Crystal & Symmetry & System & Theory & Remark & Result \\
\hline
Ge1 N5 Ta1 Y2 & Cmc21 & holes & r2SCAN + SOC & The undoped crystal's own electrons and holes change the coefficient by 10 μV/K or more up to 10¹⁸ per cm³ at 600 K and up to 10¹⁹ at 900 K, and the second set's often at heavier doping and lower temperature too. Those values, of which some even have their sign reversed, hang on the gap, and on giving electrons and holes the same relaxation time. r2SCAN usually makes a gap too narrow. HSE06 gives these bands a gap of 1.14 eV & peak thermoelectric power factor per relaxation time at room temperature for a thermopower magnitude of 100 μV/K or more 4.3 ×10¹⁰ W/(m K² s) \\
ordered Mg0.75Cd0.25O & Pmmm & holes & r2SCAN + SOC & - & max. power factor/τ (T = 300 K) 11 ×10¹⁰ W/(m K² s); max. power factor/τ (T = 600 K) 27 ×10¹⁰ W/(m K² s); max. power factor/τ (T = 900 K) 49 ×10¹⁰ W/(m K² s) \\
ordered CdTe0.25Se0.75 & P-43m & electrons & HSE06 + SOC & - & max. power factor/τ (T = 300 K) 1.3 ×10¹⁰ W/(m K² s); max. power factor/τ (T = 600 K) 3.5 ×10¹⁰ W/(m K² s); max. power factor/τ (T = 900 K) 6.3 ×10¹⁰ W/(m K² s) \\
Cl1 O4 Tl1 & Pnma & electrons & HSE06 + SOC & - & max. power factor/τ (T = 300 K) 12 ×10¹⁰ W/(m K² s); max. power factor/τ (T = 600 K) 28 ×10¹⁰ W/(m K² s); max. power factor/τ (T = 900 K) 36 ×10¹⁰ W/(m K² s) \\